{"formula": "Zr6Pd6NiSi16", "sg": "#225", "xc": "DFT (PBE)", "cell parameter a [angstrom]": 12.21}
{"formula": "TiNb2N3", "sg": "#139", "case": "+2% uniaxial strain along [110]", "xc": "DFT (PBE)", "cell parameter a [angstrom]": 3.118, "c [angstrom]": 13.04, "crystal density [g/cm^3]": 7.224, "mean distance to the closest neighbouring atom [angstrom]": 2.144, "minimum distance from N to its nearest neighbors [angstrom]": 2.107, "maximum first-shell bond length around nitrogen [angstrom]": 2.231}
{"formula": "TiRuNi2Si8", "sg": "P2/m", "case": "at 4 GPa", "xc": "r2SCAN meta-GGA", "cell parameter a [angstrom]": 6.198, "cell parameter along the b axis [angstrom]": 3.740, "c [angstrom]": 7.447, "crystal density [g/cm^3]": 4.893, "mean distance to the closest neighbouring atom [angstrom]": 2.322}
{"formula": "PbHgTe2", "sg": "#160", "xc": "PBE+D3(BJ)", "cell parameter a [angstrom]": 4.573, "c [angstrom]": 24.88, "crystal density [g/cm^3]": 7.329, "mean distance to the closest neighbouring atom [angstrom]": 2.902}
{"formula": "CsGeI2Br", "sg": "#47", "xc": "DFT (PBEsol)", "cell parameter a [angstrom]": 4.336, "cell parameter along the b axis [angstrom]": 5.416, "c [angstrom]": 7.972, "crystal density [g/cm^3]": 4.783, "mean distance to the closest neighbouring atom [angstrom]": 3.075, "minimum distance from Cs to its nearest neighbors [angstrom]": 3.961}
{"formula": "Fe2Si", "sg": "#194", "case": "at 3 GPa", "xc": "DFT (PBEsol)", "cell parameter a [angstrom]": 3.952, "c [angstrom]": 4.802, "crystal density [g/cm^3]": 7.145, "mean distance to the closest neighbouring atom [angstrom]": 2.322, "minimum distance from Si to its nearest neighbors [angstrom]": 2.282, "maximum first-shell bond length around silicon [angstrom]": 2.578, "expt.": "Fe2Si (phase not stated) at ambient pressure: density 7 g/cm³"}
{"formula": "BaCaZr2O6", "sg": "P4/mmm", "case": "at 10 GPa", "xc": "DFT (PBE)", "cell parameter a [angstrom]": 4.096, "c [angstrom]": 8.186, "crystal density [g/cm^3]": 5.511, "mean distance to the closest neighbouring atom [angstrom]": 2.202, "minimum distance from Zr to its nearest neighbors [angstrom]": 2.002, "maximum first-shell bond length around zirconium [angstrom]": 2.090}
{"formula": "Mg5Mn12Ga12", "sg": "I-43m", "xc": "DFT (PBE)", "cell parameter a [angstrom]": 9.623}
{"formula": "In4TeSe2S", "sg": "#156", "xc": "PBE+D3(BJ)", "cell parameter a [angstrom]": 4.061, "c [angstrom]": 16.59, "crystal density [g/cm^3]": 5.445, "mean distance to the closest neighbouring atom [angstrom]": 2.674}
{"formula": "Ni7Si4", "sg": "#187", "case": "+0.5% biaxial strain in the (0001) plane", "xc": "DFT (PBEsol)", "cell parameter a [angstrom]": 3.840, "c [angstrom]": 9.668, "crystal density [g/cm^3]": 7.035, "mean distance to the closest neighbouring atom [angstrom]": 2.292, "minimum distance from Si to its nearest neighbors [angstrom]": 2.217, "maximum first-shell bond length around silicon [angstrom]": 2.534}
{"formula": "Pd6Ge2Si", "sg": "#174", "case": "+1% biaxial strain in the (0001) plane", "xc": "r2SCAN meta-GGA", "cell parameter a [angstrom]": 6.670, "c [angstrom]": 3.478, "crystal density [g/cm^3]": 10.06, "mean distance to the closest neighbouring atom [angstrom]": 2.486, "minimum distance from Pd to its nearest neighbors [angstrom]": 2.431, "maximum first-shell bond length around palladium [angstrom]": 2.989}
{"formula": "Mn2InCrO5", "sg": "#194", "xc": "PBE+U", "cell parameter a [angstrom]": 3.430, "c [angstrom]": 23.16}